DFT results

According to DFT (PBEsol), orthorhombic In$_{6}$P$_{5}$As [Pmm2] has a longitudinal sound speed in the polycrystalline material of 4.655 km/s, a transverse elastic wave velocity in the polycrystal of 2.523 km/s and a Debye temperature from elastic wave velocities of 283.5 K.
At the HISS+SOC level, ZrVSi [P4/nmm] shows a computed band gap of 0.00 eV.
According to MACE-MPA-0 (machine-learned potential), monoclinic Ba$_{2}$LuZrO$_{6}$ [C2/m] has a volume per atom of 15.8 Å³/atom.
According to BEEF-vdW, monoclinic BaSr$_{2}$Zn$_{3}$O$_{6}$ [C2] (pressure: 6 GPa) has a volume per atom of 15.6 Å³/atom.